At the r²SCAN+rVV10 level, the reaction GeH4(g) → GeH3* + H* (dissociative adsorption) at the two atoms of one dimer (bare Si and bare Si) on clean Si(001)-(2×1) with one C substituted at the closest like top-layer site that is not bonded to the reaction site (2.36 nm² surface cell) (remark: this method missed its lab check on barriers) shows an activation barrier (from the adsorbed state) of 0.27 eV, a transition-state energy (relative to the separated reactants) of -0.17 eV and a reverse barrier of 2.27 eV.

At the transition-state theory on PBE0-D3(BJ) with Lindemann falloff level, the gas-phase reaction CH3CH(OH)CH2NCH2 → CH2CHCH2NCH2 + H2O (remark: the same calculation in ωB97M-V missed its lab check on main-group rates) shows a log10 of the rate constant in s⁻¹ (300 °C, in 100 Pa of N2) of -11.3.

At the HSE06 on r²SCAN geometries level, an O vacancy (charge +1; the missing O was bonded to 2 Ga and 1 Zn; nearest metals Ga at 1.6 Å, Zn at 2.6 Å, Ga at 2.7 Å, Ga at 2.9 Å and Ga at 3.1 Å) in amorphous In-Ga-Zn oxide (In:Ga:Zn = 1:2:1) (remark: not checked against measurements; a learned potential made the glass; this form is never the stable one in HSE06) shows a standard deviation of the whole ESR pattern from In, Ga and H hyperfine splittings of 129.4 mT, a standard deviation of the whole ESR pattern from In, Ga and H hyperfine splittings (without the nucleus that adds most) of 8.3 mT and a participation ratio of the spin (as a share of a cell of about 170 atoms) of 0.022.

According to r²SCAN on r²SCAN+rVV10 geometries, the reaction Hf-O + H2 → Hf-H + H-O of one molecule with one Hf-O bond in amorphous HfO2 (at one 2.17 Å bond picked as typical, with the attacked Hf bonded to 7 O, and the leaving O to 4 Hf at angles of 101°, 106° and 130° to the bond) (remark: the same calculation in r2SCAN+rVV10 missed its lab check on reaction energies; a learned potential made the glass; other bonds change too; the search is unsure in glasses with a metal; the attacked bond doesn't fully break) has a reaction energy (from the free gas and the empty glass, negative if favourable) of 2.16 eV.

At the PBEsol ΔSCF on r²SCAN+rVV10 geometries level, a surface Al atom (bonded to 6 Ru and 3 Al, and to Co of the adsorbate; level with the adsorbate-free surface's top heavy atom) beside intact adsorbed CoCp(CO)2 on clean RuAl(110) (areal coverage of 1.00 per square nanometer) (remark: its lab check passed, but had no case like this) shows a core-level Al 2p3/2 binding-energy shift (relative to the substrate's own line) of 0.22 eV.

According to HSE06, F on O's site in amorphous In-Zn oxide (In:Zn = 5:1) (Fermi level at the conduction band minimum, against ½F2 and ½O2) (remark: a learned potential made the glass; not checked against measurements; some sites trap no further electrons) has a standard deviation over sites of the formation energy (charge +1) of 0.24 eV.

At the HSE06 (relaxed in HSE06) + transition-state theory with r²SCAN prefactors level, an O vacancy in amorphous In-Ga-Zn oxide (In:Ga:Zn = 2:1:2) (161-atom sample no. 5) (remark: a learned potential made the glass; not checked against measurements; corrected for the glass's own relaxation) shows an activation energy of the defect's diffusivity (charge +2, 100 to 400 °C) of 1.41 eV and a log10 of the diffusivity's Arrhenius prefactor in cm²/s (charge +2, 100 to 400 °C) of -2.9.

At the DD-r²SCAN level, a missing O atom in baddeleyite (ZrO2) (O site surrounded by 4 Zr atoms averaging 2.21 Å away, m_tot(q = +1) = 1 μB, m_tot(q = 0) = 0 μB, q = +1 not in its ground-state configuration) shows a mass-weighted displacement ΔQ between the charge states (+1/0) of 2.03 amu^½ Å and a largest displacement of an atom between the charge states (+1/0) of 0.10 Å.

According to r²SCAN+rVV10 with HSE06 band edges, interstitial Ru in 3R-MoS2 (space group R3m, No. 160) (remark: a lower state may be missing; a charge may not be stable) has a lowest stable charge of -2 e.

When InP (zincblende, F-43m) at ambient pressure is measured, a = 5.869 Å (table headed low temperature). According to PBEsol, InP (space group F-43m, No. 216) (P = 4 GPa, hydrostatic and constant) has a lattice constant a of 5.776 Å.

At the ωB97M-V//ωB97X-D3(BJ) level, the gas-phase dissociation Bi(OMe)2⁻ → Bi(OMe)⁻ + OCH3 (remark: not checked against measurements) shows a dissociation energy at 0 K of 2.40 eV.

At the optB88-vdW//rev-vdW-DF2 level, adsorbed Co(CH2CHCH2)(CO)2 on CoSi(100) (mixed Co/Si termination, CO precoverage 3.8 nm⁻²) (surface cell area 1.56 nm²) (remark: the same calculation in rev-vdW-DF2 missed its lab check on clean surfaces; an adsorbed state may be short-lived) shows a formation energy (against Co(s), CH4(g), H2O(g) and H2(g)) of 4.19 eV.

At the rev-vdW-DF2//r²SCAN+rVV10 level, the removal of one surface atom as Ru(g) on N-adsorbed Ru(0001) (θ = 4.0 N/nm², initially adsorbate-free surface) (0.76 nm² surface cell) (remark: not checked against measurements; an upper bound) shows a removal energy (at the easiest site found, with any ligands taken from the surface) of 9.31 eV.

At the r2SCAN level, the Ga-P pair (Ga_Ge–P_Ge) in diamond-cubic Ge (at the measured lattice, charge 0, C3v symmetry, atom: the defect's P, with 3 Ge and 1 Ga as neighbours) shows an on-site force constant (stiffest axis, with all other atoms held) of 10.9 eV/Å², an on-site force constant (middle axis, with all other atoms held) of 10.9 eV/Å² and an on-site force constant (softest axis, with all other atoms held) of 10.9 eV/Å².

At the HSE06 on r²SCAN geometries level, an O atom (bonded to 2 In and 2 Ga; to 2 In and 1 Ga without the defect; 3.32 Å from the defect) at an O vacancy holding one H (charge -1; as H on metal; the missing O was bonded to 1 In and 2 Ga; nearest metals Ga at 1.6 Å, In at 1.6 Å, Ga at 2.2 Å, In at 3.1 Å and Ga at 3.6 Å) in a-InGaZnO4 obtained at a quenching rate of 3 K ps⁻¹ (remark: such values missed their lab check; a learned potential made the glass; metals trap two of the electrons, and in HSE06 such forms are almost never as stable as charge +1) shows a quadrupole coupling C_Q of ¹⁷O of -2.91 MHz.

At the transition-state theory on ωB97M-V//r²SCAN+rVV10 level, the reaction Cl* + PH2(tBu) → PH(tBu)* + HCl (PH2(tBu) = (tert-butyl)phosphine) on Si(100)-(2×1), with one Cl on each dimer atom (1.18 nm² cell, gas at 10 Pa) (remark: r2SCAN+rVV10 missed its lab check on sticking probabilities; a higher saddle may lie on the way; the saddle may be that of another motion) shows a Arrhenius activation energy of the reaction from the adsorbed state (250 °C) of 1.20 eV, a log10 of the rate constant of the reaction from the adsorbed state in s⁻¹ (250 °C) of -1.2, a log10 of the reverse rate constant in s⁻¹ (250 °C) of 5.3 and a log10 of the reaction probability per collision (250 °C) of -15.0.